According to HSE06 hybrid DFT, interfacial Ti_Mo in MoSi2(110)/Si(001) (1.12×10¹⁴ cm⁻²) (remark: another sort of site lies lower; an idealized interface; the same calculation in r2SCAN failed its lab check) has a segregation energy (from the interior of MoSi2) of -0.49 eV and a shift of the electron barrier (doped less clean) of -0.06 eV. According to r2SCAN meta-GGA, H_i at the In0.25Ga0.75N/GaN(0001) heterointerface (0.95×10¹⁴ cm⁻²) has a segregation energy (from the interior of GaN) of -0.60 eV and a segregation energy (from the interior of In0.25Ga0.75N) of -0.08 eV. At the r2SCAN meta-GGA level, interstitial fluorine segregated at the TiSi(001)/Si(111) interface (0.49×10¹⁴ cm⁻²) (remark: another sort of site lies lower; the contact is strongly strained; an idealized interface; this method failed its lab check) shows a segregation energy (from the interior of Si) of -0.90 eV and a segregation energy (from the interior of TiSi) of -1.07 eV. At the r2SCAN meta-GGA level, SiO2/Si(001) interface with Ge substituted for Si, modeled with a dimer (1.69×10¹⁴ cm⁻²) (remark: an idealized interface; this method failed its lab check) shows a segregation energy (from the interior of Si) of -0.07 eV and a potential step from the dopant (rise of SiO2's bands against Si's) of -0.04 eV. According to HSE06 hybrid DFT, interstitial oxygen segregated at the Sc3Si5(11-20)/Si(001) interface (1.12×10¹⁴ cm⁻²) (remark: another sort of site lies lower; this method puts another site lower; an idealized interface; the same calculation in r2SCAN failed its lab check) has a segregation energy (from the interior of Si) of -1.45 eV, a segregation energy (from the interior of Sc3Si5) of -1.08 eV, a partition energy (inside Sc3Si5 less inside Si) of -0.37 eV and a shift of the electron barrier (doped less clean) of -0.02 eV. According to r2SCAN meta-GGA, Li_i at the Si0.5Ge0.5/Si(001) heterointerface (1.69×10¹⁴ cm⁻²) (remark: the alloy is an ordered stand-in) has a segregation energy (from the interior of Si) of -0.05 eV, a segregation energy (from the interior of Si0.5Ge0.5) of -0.01 eV and a partition energy (inside Si0.5Ge0.5 less inside Si) of -0.05 eV. According to r2SCAN meta-GGA, substitutional Al on the Si site at the C49-TiSi2(021)/Si(110) interface (1.19×10¹⁴ cm⁻²) (remark: the contact is strongly strained; the reference site may not be converged; an idealized interface; this method failed its lab check) has a segregation energy (from the interior of Si) of -1.18 eV, a segregation energy (from the interior of C49-TiSi2) of -0.04 eV and a partition energy (inside C49-TiSi2 less inside Si) of -1.15 eV. At the r2SCAN meta-GGA level, an interfacial Mg impurity occupying the Al, Ga or In site in the In0.5Al0.5As-on-In0.5Ga0.5As(001) heterostructure (0.72×10¹⁴ cm⁻²) shows a segregation energy (from the interior of In0.5Ga0.5As) of 0.04 eV and a segregation energy (from the interior of In0.5Al0.5As) of -0.12 eV. At the r2SCAN meta-GGA level, beta-phase Ga2O3(100) contacted by Au(001), with hydrogen in an interstitial site at the interface (0.71×10¹⁴ cm⁻²) (remark: an idealized interface; this method failed its lab check on Si and Ge) shows a segregation energy (from the interior of β-Ga2O3) of -0.74 eV, a segregation energy (from the interior of Au) of -0.62 eV and a shift of the electron barrier (doped less clean) of 0.04 eV.